Calculated properties

rutile-structured TiO2, (111) epi film, 50% of full strain to RuO2, SG C2/m, ideal rutile axes a ≤ b, single domain, 0 K, const. strain
functional: r2SCAN+rVV10 with PBEsol's Born charges and ε∞
remark: this method missed its lab check; its symmetry isn't settled; undoped rutile TiO2 comes out much too soft
mean static relative permittivity: 248
static out-of-plane permittivity: 290
static relative permittivity along the a axis: 188
total (electronic + ionic) dielectric constant along b: 188
c-axis static dielectric constant: 368

polar orthorhombic (Pca21) ZrO2 with Sc on 12.5% of the cation sites and compensating vacancies on 3.12% of the O sites, stress-free, one quasi-random Zr28Sc4O62 cell
functional: r2SCAN+rVV10
remark: the polar phase is strongly distorted
εr^S (static, mean): 32.4
static dielectric constant along the long a axis at fixed strain: 21.3
ε22^S (static): 27.2
εc at fixed strain (static, polar axis): 48.8

Ti-alloyed polar Pca2₁ Hf0.5Zr0.5O2 with Ti on 6.25% of cation sites, (001) growth plane, -2% biaxial strain, disorder represented by a single quasi-random Hf15Zr15Ti2O64 supercell
functional: r2SCAN+rVV10
remark: not checked against measurements
εr^S (static, mean): 22.9
out-of-plane static dielectric constant at fixed strain: 24.5
mean high-frequency relative permittivity: 5.04
static dielectric constant along the long a axis at fixed strain: 20.2
ε22^S (static): 24.1
εc at fixed strain (static, polar axis): 24.5

aluminum and silicon co-doped monoclinic Hf0.5Zr0.5O2 (P21/c) on 12.5% and 6.25% of cation sites respectively, with 3.12% of O sites vacant for charge compensation, fully relaxed, single Hf13Zr13Al4Si2O62 SQS
functional: r²SCAN
εr^S (static, mean): 17.5
lowest principal clamped static permittivity ε^S: 15.5
intermediate principal component of the static permittivity tensor (clamped): 18.3
largest principal static εr at constant strain: 18.8

polar orthorhombic (Pca21) ZrO2 with K on 6.25% of the cation sites and compensating vacancies on 4.69% of the O sites, stress-free, one quasi-random Zr30K2O61 cell
functional: r²SCAN
remark: a more distorted form of the stress-free polar phase is lower
εr^S (static, mean): 25.2
static dielectric constant along the long a axis at fixed strain: 22.3
ε22^S (static): 25.9
εc at fixed strain (static, polar axis): 27.3

tetragonal HfO2:Zr (P42/nmc, Zr at 50% of cations), fully relaxed, single Hf16Zr16O64 SQS
functional: HSE
remark: the same calculation in r2SCAN+rVV10 missed its lab check; functionals disagree widely
εr^S (static, mean): 63.0
lowest principal clamped static permittivity ε^S: 17.8
intermediate principal component of the static permittivity tensor (clamped): 85.3
largest principal static εr at constant strain: 85.9

O-deficient, Sr-doped monoclinic HfO2 (P21/c), 6.25% of cation sites holding Sr and 3.12% of O sites empty for charge neutrality, Hf30Sr2O62 SQS supercell, one configuration, matched to the polar phase's (001) plane at -2% biaxial strain, own lowest-energy orientation
functional: r2SCAN+rVV10
remark: not checked against measurements
εr^S (static, mean): 17.3
static permittivity normal to the film at fixed strain, with its long axis along the film's normal and its twofold axis in the film's plane: 15.3
mean high-frequency relative permittivity: 4.52
lowest principal clamped static permittivity ε^S: 14.8
intermediate principal component of the static permittivity tensor (clamped): 17.5
largest principal static εr at constant strain: 19.6

Pb-doped polar orthorhombic ZrO2 (Pca2₁) with Pb on 9.38% of cation sites and charge-compensating vacancies on 4.69% of O sites, fully relaxed, single Zr29Pb3O61 SQS
functional: r2SCAN+rVV10
εr^S (static, mean): 27.5
static dielectric constant along the long a axis at fixed strain: 23.4
ε22^S (static): 26.4
εc at fixed strain (static, polar axis): 32.7

Pca2_1 ZrO2:(Al,Ti) with 12.5% Al and 6.25% Ti on the cation sublattice and 3.12% charge-compensating V_O on the O sublattice, fully relaxed, single Zr26Al4Ti2O62 SQS
functional: GGA-PBEsol
εr^S (static, mean): 26.6
static dielectric constant along the long a axis at fixed strain: 21.7
ε22^S (static): 28.5
εc at fixed strain (static, polar axis): 29.6

monoclinic ZrO2 (P21/c) with uncompensated O vacancies on 3.12% of O sites, no external stress, supercell composition Zr32O62
functional: r2SCAN+rVV10
remark: not checked against measurements
εr^S (static, mean): 20.1
mean high-frequency relative permittivity: 5.50
lowest principal clamped static permittivity ε^S: 16.3
intermediate principal component of the static permittivity tensor (clamped): 21.2
largest principal static εr at constant strain: 22.9

Ge-alloyed polar Pca2₁ Hf0.5Zr0.5O2 with Ge on 6.25% of cation sites, (111) growth plane, +2% biaxial strain, disorder represented by a single quasi-random Hf15Zr15Ge2O64 supercell
functional: GGA-PBEsol
remark: not checked against measurements
εr^S (static, mean): 29.1
out-of-plane static dielectric constant at fixed strain: 28.8
mean high-frequency relative permittivity: 5.26
static dielectric constant along the long a axis at fixed strain: 21.2
ε22^S (static): 32.2
εc at fixed strain (static, polar axis): 33.9

perovskite CaTiO3 with 2 Sc substituting for Ti and 1 O vacancy per 8 formula units, lowest-energy configuration found, zero stress, space group P1, pseudocubic axes a ≤ b ≤ c, single-domain response at 0 K and constant strain
functional: GGA-PBEsol
remark: the same calculation in r2SCAN+rVV10 missed its lab check; the cell is polar, so this may be a frozen ferroelectric's response; r2SCAN+rVV10 overestimates undoped CaTiO3's permittivity
mean static relative permittivity: 53.2
static relative permittivity along the a axis: 61.1
total (electronic + ionic) dielectric constant along b: 62.6
c-axis static dielectric constant: 36.0

ZrO2, tetragonal, S.G. P42/nmc, cation sites 12.5% Al and 6.25% Mo, fully relaxed, single Zr26Al4Mo2O64 SQS
functional: GGA-PBEsol
remark: the same calculation in r2SCAN+rVV10 missed its lab check; the tetragonal cell is distorted, and is tetragonal only on average
εr^S (static, mean): 32.0
lowest principal clamped static permittivity ε^S: 20.8
intermediate principal component of the static permittivity tensor (clamped): 32.6
largest principal static εr at constant strain: 42.6

Hf-doped Sr3Ti2O7 (Ruddlesden-Popper phase, 1 Ti replaced per 2 formula units), stress-free, space group C2, the ideal Ruddlesden-Popper cell's axes a ≤ b, single domain at 0 K and fixed strain
functional: r2SCAN+rVV10 with PBEsol's Born charges and ε∞
remark: this method missed its lab check; the cell is polar, so this may be a frozen ferroelectric's response
mean static relative permittivity: 118
static relative permittivity along the a axis: 164
total (electronic + ionic) dielectric constant along b: 165
c-axis static dielectric constant: 26.4

TiO2 in the rutile structure with Sb on 1 of the Ti sites and N on 1 of the O sites in 8 formula units, most stable arrangement identified, unstressed, Imm2 (No. 44), ideal rutile frame with a ≤ b, mechanically clamped monodomain at 0 K
functional: r2SCAN+rVV10 with PBEsol's Born charges and ε∞
remark: this method missed its lab check; functionals disagree on how polar it is; undoped rutile TiO2 comes out much too soft
mean static relative permittivity: 127
static relative permittivity along the a axis: 110
total (electronic + ionic) dielectric constant along b: 110
c-axis static dielectric constant: 161

Pca2_1 HfO2:(Al,Ti) with 12.5% Al and 6.25% Ti on the cation sublattice and 3.12% charge-compensating V_O on the O sublattice, fully relaxed, single Hf26Al4Ti2O62 SQS
functional: GGA-PBEsol
remark: the polar phase is strongly distorted
εr^S (static, mean): 27.9
static dielectric constant along the long a axis at fixed strain: 20.4
ε22^S (static): 27.5
εc at fixed strain (static, polar axis): 35.7